rhodium (111) substrate carrying an adsorbed layer of atomic fluorine, cell cross-section 1.01 nm^2 by optB88-vdW//rev-vdW-DF2 (remark: at best metastable in rev-vdW-DF2; may be far too high, as forms that rebuild the surface were set aside) → mean formation energy per adsorbate at 19.9 per nm², against F2(g) -1.53 eV
isolated Zr⁰–Te⁰ atom pair, lowest state found, E(AB) − E(A) − E(B) by scalar-relativistic PBE0 (remark: not checked against measurements) → interaction energy at a separation of 0.8 Å 608.8 eV, interaction energy at a separation of 0.9 Å 382.4 eV, interaction energy at a separation of 1 Å 251.0 eV, interaction energy at a separation of 1.1 Å 169.3 eV, interaction energy at a separation of 1.2 Å 115.5 eV, interaction energy at a separation of 1.3 Å 78.61 eV
bare Co(0001), reaction Ru(tmm)(CO)3 → Ru(tmm)(CO)2* + CO* (Ru(tmm)(CO)3 = tricarbonyl(trimethylenemethane)ruthenium) at a full inhibitor layer of (dimethylamino)trimethylsilane (bound by SiMe3(NMe2) → SiC5H14N* + ½ H2; 2.0 per nm²), less one molecule per cell,, 1.47 nm² cell by optB88-vdW//r²SCAN+rVV10 (remark: not checked against measurements; from a constrained structure, not a true saddle) → apparent barrier (transition state vs. separated reactants) -2.56 eV, ETS − EIS, with the adsorbed state as initial state (IS) 0.27 eV, ΔETS, inhibited minus uninhibited surface, each at its best site -0.34 eV
AlMe3 adsorbed on amorphous SiO2 with 4.1 Si-CH3 per nm², coverage 0.69 per nm², reacted: split into AlC2H6 (on O) and CH3 (on Si), 1 Al-C bond opened by RPBE-D3//r²SCAN+rVV10 (remark: not checked against measurements; one small patch, and a learned potential made the glass; counts from the monomer, though the vapour can be largely dimers; other products may be lower) → E_ads for reactive adsorption from the gas phase (negative if exothermic) -2.05 eV
clean Cu(111), inhibitor layer of butylsilane (bound by SiH3(nBu) → SiC4H11* + ½ H2), lateral cell area 1.48 nm², 0.7 molecules per square nanometre by r²SCAN+rVV10 → covered area fraction (van der Waals spheres) 0.25, diameter of the widest gap between adsorbed molecules 8.1 Å, mean height of the topmost atoms of the molecules above the surface 4.5 Å
gas-phase reaction AlCpI2 → AlCp + I2 by RPBE//PBE0-D3(BJ) (remark: the same calculation in ωB97M-V missed its lab check on main-group barriers; the saddle lies below the separated products; a bond opens before this saddle, over an unknown barrier) → activation enthalpy ΔH‡ at 298 K, one step 225.4 kJ/mol
Si0.5Ge0.5(100)-(2×1) surface with one H on each dimer atom, after Cl has replaced 6.5 H per nm², 1.23 nm^2 surface supercell by r²SCAN+rVV10 (remark: one random arrangement of the alloy) → average Bader charge, before surface modification, on surface Si atoms that receive 1 added Cl 0.86 e, Q_Bader (mean, after modification) of surface Si bonded to 1 added Cl 0.94 e, average bond length d_avg of unbroken back bonds to Ge and Si (pre-modification, surface Si that bonds to 1 added Cl) 2.398 Å, average length of intact back bonds to Ge and Si after modification, for surface Si bonded to 1 added Cl 2.402 Å
α-phase Al2O3(0001) surface after hydroxylation, with an areal density of bridging OH of 15.3 nm⁻², reaction O-H* + CoCp2 → O-Co(C5H5)* + CpH (first ligand exchange), periodic surface cell, 1.37 nm² by transition-state theory on rev-vdW-DF2//r²SCAN+rVV10 (remark: r2SCAN+rVV10 missed its lab check on barriers; a higher saddle may lie on the way; a lower path may exist; a spin crossing wasn't calculated; its electronic state is in doubt; the path was followed in a higher electronic state) → log10 k_ads→TS (k in s⁻¹) at 100 °C -21.4, log10 k_ads→TS (k in s⁻¹) at 200 °C -14.2, log10 k_ads→TS (k in s⁻¹) at 300 °C -9.5, log10 k_ads→TS (k in s⁻¹) at 400 °C -6.2
HfO2/SiO2/(001) Si heterostructure, O atom (bonded to 2 Si at 1.61 to 1.64 Å with an angle of 147°; 2.6 Å into the amorphous SiO2 from the Si/SiO2 interface at the channel's lower face) in a stack by PBEsol ΔSCF on HSE06 geometries (remark: atoms' shifts narrowly missed their lab check; one small model of the interface) → O 1s core-level shift relative to the mean binding energy inside the amorphous SiO2 on the channel's top face -0.02 eV, O 1s initial-state shift with respect to the average binding energy in the interior of the amorphous SiO2 on top of the channel 0.03 eV, O 1s CLS, final-state part (ref. mean line inside a-SiO2 on top channel face) -0.05 eV
monoclinic (P21/c) ZrO2 with Gd on 3.12% of the cation sites and Ta on 3.12% of the cation sites, stress-free, one quasi-random Zr30GdTaO64 cell by r2SCAN (remark: not checked against measurements) → average high-frequency dielectric constant ε∞ 4.86
amorphous In-Ga-Zn oxide (In:Ga:Zn = 4:2:3), In atom (bonded to 5 O; 2.25 Å from the defect) at an O vacancy holding one H (charge +1; as H on metal; the missing O was bonded to 3 In; nearest metals In at 2.0 Å, In at 2.2 Å, In at 2.2 Å, Ga at 3.0 Å and Zn at 3.1 Å) by LAK on r²SCAN geometries (remark: such values missed their lab check, which had only other elements; a learned potential made the glass) → ¹¹⁵In C_Q 216 MHz
am-Ga2O3, O atom (bonded to 3 Ga; 3.46 Å from the defect) at interstitial H (charge -1; as a hydroxyl; nearest metals Ga at 2.4 Å, Ga at 2.7 Å, Ga at 2.8 Å, Ga at 2.9 Å and Ga at 3.1 Å) by LAK on r²SCAN geometries (remark: such values missed their lab check; a learned potential made the glass; metals trap two of the electrons, and in HSE06 such forms are almost never as stable as charge +1) → C_Q(¹⁷O) 4.01 MHz
Si(NH2)-NH + HF2⁻ reaction (aq, Si–N cleavage, corner site of the Si4(NH)6 cage model of silicon nitride, other corners bearing H), plus 3 explicit H2O, etchant conc. 1 M, proceeding associatively by ωB97M-V/SMD//B3LYP-D4 (remark: this method missed its lab check) → G_rel of the reactant complex (RC) at 25 °C, with the infinitely separated reactants set to zero 22.9 kJ/mol, ΔG_TS1 relative to the sum of the isolated reactants (Si–F bond making, T = 25 °C) 38.6 kJ/mol, ΔG of the first intermediate (adduct) vs. separated reactants at 25 °C -14.4 kJ/mol, Gibbs free energy of the second intermediate (adduct) relative to the separated reactants at 25 °C -14.0 kJ/mol, Gibbs free energy of the product complex relative to the separated reactants at 25 °C -87.0 kJ/mol
MoCl⁻ + I dissociation channel of electron attachment to an isolated MoClI molecule by B2GP-PLYP-D3(BJ)//ωB97X-D3(BJ) (remark: not checked against measurements; a ground state's spin is unsure) → reaction threshold energy from thermochemistry at 0 K 1.68 eV
rupture of the Si–N linkage of SiH(OH)2–NHSiH3 (a molecular model of silicon nitride) by HF and H3O⁺ acting together in water, associative route in 1 M pre-associated etchant with 3 extra explicit solvent waters by PBE0-D3(BJ)/SMD//B3LYP-D4 (remark: this method missed its lab check; the change with temperature is unreliable; ωB97M-V's Si-N barriers are far below those from measured etch rates) → decadic logarithm of the Eyring–Polanyi rate per bond in s⁻¹ at 80 °C with the pre-formed etchant complex at 1 mol dm⁻³ 7.1
non-crystalline Ta2O5 with 4.7 surface OH groups per square nanometer, inhibitor layer of ethanol (bound by EtOH + OH* → C2H5O* + H2O), simulation cell cross-section 1.27 nm² by r²SCAN+rVV10 (remark: this method missed its lab check on layers' densities and losses; one patch of a glass that a learned potential made; the slab has a lower form) → number of molecules per unit area at saturation (until sites run out or further molecules gain over 0.7 eV less than the first) 4.7 molecules per nm²
the gas-phase dissociation CHBrI → CHBr + I by r²SCAN-D4//ωB97X-D3(BJ) (remark: not checked against measurements; a ground state's spin is unsure) → BDE(0 K) 2.53 eV
the gas-phase dissociative ionization e⁻ + Ir(allyl)(CO)3 → Ir(allyl)(CO)2 + CO⁺ + 2 e⁻ by ωB97M-V//ωB97X-D3(BJ) (remark: not checked against measurements) → reaction threshold energy from thermochemistry at 0 K 14.97 eV
Si2N2O in non-crystalline form, one Ar atom by PBE0-D3(BJ) on r²SCAN+rVV10 geometries (remark: not checked against measurements; a learned potential made the glass; in some cells counted from a lower form of the glass) → binding energy at the deepest site in the host (free gas as zero, negative if bound, median across 5 cells) 0.28 eV
H at an interstitial site near the interface between (0001)-oriented 4H-SiC and its Al2O3 overlayer, 5.2 Å into the 4H-SiC from interface 1, the Si face, (0001), of 4H-SiC against Al2O3, bonded to 1 C + 1 Si at charge +1, bonded to 4 Si at charge -1 by r2SCAN (remark: one site in one model; the same calculation in HSE06 missed its lab check) → effective Hubbard correlation energy U of the defect at charge 0 -1.24 eV
4H-SiC in P63mc, Ga on Si's site, in its lowest form at each charge by r2SCAN (remark: not checked against measurements) → V_rel (q = -1, EF = VBM) 4.4 Å³, trace of the relaxation volume tensor for q = -1, EF at the CBM 4.0 Å³, strain derivative of the defect formation energy, dE_f/dε, for biaxial tension in the (001) plane, q = -1, EF at the VBM -80 meV/%, rate of change of formation energy with axial tensile strain, stress applied along [100] only, charge -1, electron chemical potential at the valence band maximum -32 meV/%
InGaZnO4 (amorphous, quench rate = 3 K/ps), O atom (bonded to 1 In, 2 Ga and 1 Zn; 2.81 Å from the defect) at an O vacancy (charge 0; the missing O was bonded to 1 In, 1 Ga and 2 Zn; nearest metals In at 1.5 Å, Ga at 1.8 Å, Zn at 2.2 Å, Zn at 2.7 Å and Ga at 3.5 Å) by HSE06 on r²SCAN geometries (remark: such values missed their lab check; a learned potential made the glass; includes a lasting rearrangement of the glass) → C_Q(¹⁷O) -3.06 MHz
polar orthorhombic HfO2 doped with 6.25% Sc (cation-site basis) with both compensating (1.56%) and uncompensated (1.56%) vacancies on the O sites, σ = 0, one Hf30Sc2O62 SQS supercell, coherent polarization reversal with polar/spacer layer exchange by r2SCAN (remark: not checked against measurements) → energy offset of the reversed-polarization state from the starting state, without dopant migration 10.6 meV per formula unit, ½ΔP on switching, c-axis component 52.1 μC/cm²
clean Ru(0001), reaction C3H7ClSi* → C3H7* + ClSi* at a full inhibitor layer of trichloro(propyl)silane (bound by Si(nPr)Cl3 → SiC3H7Cl* + 2 Cl*; 1.3 per nm²), simulation cell cross-section 1.57 nm² by transition-state theory on rev-vdW-DF2//r²SCAN+rVV10 (remark: r2SCAN+rVV10 missed its lab check on layers' densities and losses; a higher saddle may lie on the way; an unconfirmed saddle; the product can fall back, so it assumes a further step that takes 1 s; the products may lie far above their lowest places; with estimated vibrations) → log10(r_net / s⁻¹) per site at 150 °C, competing reactions neglected -2.8, log10(r_net / s⁻¹) per site at 250 °C, competing reactions neglected -2.2, log10(r_net / s⁻¹) per site at 350 °C, competing reactions neglected -1.9, log10(r_net / s⁻¹) per site at 450 °C, competing reactions neglected -1.6